Formula, Symmetry, Case, Theory, Nearest-neighbor Ru-N distance (charge state +2) [Å], Displacement of Ru from the lattice site in charge state +2 [Å], Nearest-neighbor Ru-N distance (charge state +1) [Å], Displacement of Ru from the lattice site in charge state +1 [Å], Nearest-neighbor Ru-N distance (charge state 0) [Å], Displacement of Ru from the lattice site in charge state 0 [Å]
Si2CN4, Aea2, Ru on C's site, DD-RSH-CAM, 1.66, 1.06, 1.65, 1.02, 1.71, 1.12